FrGaH<sub>4</sub> [#137] by r2SCAN + spin-orbit coupling → valence-band spin splitting 0.00 meV, valence-band spin-splitting constant 0.00 eV Å, SOC-induced conduction-band spin splitting 0.00 meV, conduction-band spin-splitting constant α 0.00 eV Å
Rb<sub>2</sub>KLiTe<sub>2</sub> [#72] by r2SCAN+rVV10 → electron DOS mass m<sub>de</sub> 0.27 m₀, conduction-band effective DOS at room temperature 3.6e+18 cm^-3, energy difference between the first and second conduction bands 0.91 eV, hole eff. mass 3.1 m₀, hole DOS mass m<sub>dh</sub> 6.4 m₀, effective valence band density of states (300 K) 4e+20 cm^-3
MnTa<sub>2</sub>S<sub>5</sub> [#63] by HSE06 hybrid DFT → calculated energy band gap 0.0 eV
monoclinic LaMn<sub>7</sub>O<sub>12</sub> by r2SCAN+U → calculated E<sub>CBM</sub> − E<sub>VBM</sub> in the gapped spin channel 4.08 eV
La<sub>14</sub>Co<sub>3</sub>Pt<sub>6</sub> [#156] by r2SCAN meta-GGA → heat of formation -0.7 eV per atom
LiHgSCl [#160] by r2SCAN+rVV10 → hole effective mass in the ab plane 0.37 m₀, c-axis hole effective mass 29 m₀
Ba2Au3Ge [Pmm2] by r2SCAN meta-GGA → ω<sub>p</sub> 3.22 eV, root-mean-square Fermi velocity 4.82 ×10⁵ m/s, ρλ 24.5 ×10⁻¹⁶ Ω m², smallest principal plasma frequency 2.83 eV, largest principal plasma frequency 3.87 eV, ρλ along the most favorable axis 19.4 ×10⁻¹⁶ Ω m²
Ti<sub>6</sub>MoZn<sub>5</sub> [#65] by r2SCAN meta-GGA → Ti 3d electron count per atom (filled states) 3.1, centre of gravity of the occupied Ti 3d states with respect to the Fermi energy -1.34 eV, Mo 4d electron count per atom (filled states) 5.7, centre of gravity of the occupied Mo 4d states with respect to the Fermi energy -1.73 eV, Zn 3d electron count per atom (filled states) 9.9, centre of gravity of the occupied Zn 3d states with respect to the Fermi energy -7.13 eV
Hf<sub>4</sub>PdN<sub>2</sub> [#63] by r2SCAN meta-GGA → bare intraband plasma frequency ħω_p 3.37 eV, smallest principal Drude plasma energy ħω_p 1.99 eV, energy of the lowest plasmon mode 16.20 eV, solar absorptance at zero transmittance 47 %, luminous transmittance T<sub>lum</sub> for a 10 nm thin film 32 %, hyperbolic window width 0.00 eV
Ac<sub>6</sub>TeO<sub>12</sub> [#148] by r2SCAN meta-GGA → electron DOS mass m<sub>de</sub> 0.57 m₀, conduction-band effective DOS at room temperature 1.1e+19 cm^-3, energy difference between the first and second conduction bands 1.38 eV, hole eff. mass 6.2 m₀, hole DOS mass m<sub>dh</sub> 16 m₀, effective valence band density of states (300 K) 1.6e+21 cm^-3
Y<sub>3</sub>IrAu<sub>2</sub> [#123] by r2SCAN meta-GGA → spectral reflectance R(λ) at 450 nm 34 %, spectral reflectance R(λ) at 550 nm 36 %, spectral reflectance R(λ) at 633 nm 50 %, spectral reflectance R(λ) at 650 nm 54 %
antiperovskite Mn<sub>3</sub>IrN [#221] by r2SCAN meta-GGA → g(E<sub>F</sub>) 0.31 per eV per atom
CrNi<sub>2</sub>Rh [#25] by r2SCAN meta-GGA → heat of formation 0.0 eV per atom
C18H28N2Si2 [P-1] by r2SCAN + spin-orbit coupling → valence-band spin splitting 0.00 meV, valence-band spin-splitting constant 0.00 eV Å, SOC-induced conduction-band spin splitting 0.00 meV, conduction-band spin-splitting constant α 0.00 eV Å
Ba<sub>3</sub>Ca<sub>2</sub>Si<sub>2</sub>N<sub>6</sub> [#15] by r2SCAN shifted to the HSE06 gap → refractive index n (λ → ∞) 2.26, electronic dielectric constant 5.12, optical constant n at 589 nm 2.38, static electronic birefringence 0.041, birefringence at 589 nm 0.067, Abbe's number 13
CuS<sub>2</sub> [#166] by r2SCAN meta-GGA → V<sub>zz</sub> at the Cu nucleus -0.75 ×10²¹ V/m², electric field gradient asymmetry η at the copper nucleus 0.00, unsigned quadrupole coupling constant (QCC) of Cu 3.97 MHz, highest Cu NQR frequency 1.99 MHz, V<sub>zz</sub> at the S nucleus 17.9 ×10²¹ V/m², electric field gradient asymmetry η at the sulfur nucleus 0.00
Cs<sub>2</sub>RaP<sub>2</sub>O<sub>6</sub> [#166] by r2SCAN meta-GGA → Cs 5p electron count per atom (filled states) 6.0, band center ε_5p − E<sub>VBM</sub> of occupied Cs states -7.21 eV, P 3p electron count per atom (filled states) 1.5, band center ε_3p − E<sub>VBM</sub> of occupied P states -5.02 eV, O 2p electron count per atom (filled states) 5.2, band center ε_2p − E<sub>VBM</sub> of occupied O states -2.64 eV
MoZn<sub>13</sub> [#12] by r2SCAN meta-GGA → bare intraband plasma frequency ħω_p 3.64 eV, smallest principal Drude plasma energy ħω_p 3.06 eV, energy of the lowest plasmon mode 13.62 eV, solar absorptance at zero transmittance 39 %, luminous transmittance T<sub>lum</sub> for a 10 nm thin film 14 %, hyperbolic window width 0.00 eV
CaRh<sub>4</sub>As<sub>3</sub> [#123] by r2SCAN meta-GGA → mean ε2 over 800–2500 nm (interband only, no Drude term) 31
Pd<sub>6</sub>Cu<sub>2</sub>Zn [#12] by r2SCAN meta-GGA → Pd-4d N(E<sub>F</sub>) per eV per Pd atom 0.82, Cu-3d N(E<sub>F</sub>) per eV per Cu atom 0.25, Zn-3d N(E<sub>F</sub>) per eV per Zn atom 0.006
La<sub>6</sub>CoRuIn<sub>2</sub> [#225] by r2SCAN meta-GGA → Ru 4d electron count per atom (filled states) 7.3, centre of gravity of the occupied Ru 4d states with respect to the Fermi energy -2.86 eV, In 5s electron count per atom (filled states) 1.3, centre of gravity of the occupied In 5s states with respect to the Fermi energy -4.82 eV, In 5p electron count per atom (filled states) 2.4, centre of gravity of the occupied In 5p states with respect to the Fermi energy -0.81 eV
pyrochlore Lu<sub>2</sub>Mn<sub>2</sub>O<sub>7</sub> by r2SCAN+U shifted to the HSE06 gap → direct absorption coefficient at 589 nm 0.00 per μm, limiting efficiency of a 0.5-micrometre-thick solar cell based on the direct absorption spectrum 6.3 %
La<sub>8</sub>Sn<sub>5</sub>S [#82] by r2SCAN meta-GGA → g(E<sub>F</sub>) 0.65 per eV per atom
Th<sub>2</sub>O(AsO<sub>3</sub>)(AsO<sub>4</sub>) [#8] by r2SCAN meta-GGA → energy separation between the two highest valence bands 1.26 eV
Pd4Pt4Cu [I4/mmm] by r2SCAN meta-GGA → mean atomic volume 15 A^3/atom
Na<sub>5</sub>Sm<sub>4</sub>Si<sub>4</sub>O<sub>16</sub>F [#82] by HSE06 hybrid DFT (remark: 4f levels left out) → calculated energy band gap 6.5 eV
BiIrMg₃ [Pmma] by r2SCAN meta-GGA → Fermi-level DOS including spin-orbit effects 0.30 per eV per atom
CsBiF<sub>6</sub> [#148] by r2SCAN shifted to the HSE06 gap → n(E ⊥ c) at 589 nm 1.53, c-axis refractive index at 589 nm 1.54
Ti<sub>2</sub>CrNiRh<sub>2</sub>Al<sub>2</sub> [#115] by r2SCAN meta-GGA → magnetic moment at the Ti site -0.28 μ_B, magnetic moment at the Cr site 2.27 μ_B, magnetic moment at the Ni site -0.53 μ_B, magnetic moment at the Al site -0.03 μ_B
Ba<sub>2</sub>RuCuGa<sub>6</sub> [#166] by r2SCAN meta-GGA → absorption cross section per unit volume of a small sphere in water from 400 to 700 nm 16 μm²/μm³, absorption cross section per unit volume of a small sphere in water from 700 to 1350 nm 5.9 μm²/μm³
Y<sub>3</sub>Co<sub>8</sub>Sn<sub>4</sub> [#186] by r2SCAN meta-GGA → Y-4d N(E<sub>F</sub>) per eV per Y atom 0.40, Co-3d N(E<sub>F</sub>) per eV per Co atom 0.67, Sn-5s N(E<sub>F</sub>) per eV per Sn atom 0.017, Sn-5p N(E<sub>F</sub>) per eV per Sn atom 0.28
Hf<sub>5</sub>Ge<sub>3</sub>P [#193] by r2SCAN meta-GGA → mean atomic volume 18 A^3/atom